{"formula": "amorphous InGaZnO4 of low density (4.75 g/cm³)", "case": "O atom (bonded to 2 In and 1 Ga; 2.69 Å from the defect) at an O vacancy holding one H (charge -1; as H on metal; the missing O was bonded to 2 In and 1 Ga; nearest metals Ga at 1.6 Å, In at 2.3 Å, Ga at 3.3 Å, In at 3.6 Å and In at 3.7 Å)", "xc": "HSE06 on r2SCAN geometries", "remark": "such values missed their lab check; a learned potential made the glass; metals trap two of the electrons, and in HSE06 such forms are almost never as stable as charge +1", "C_Q(¹⁷O) [MHz]": 5.84}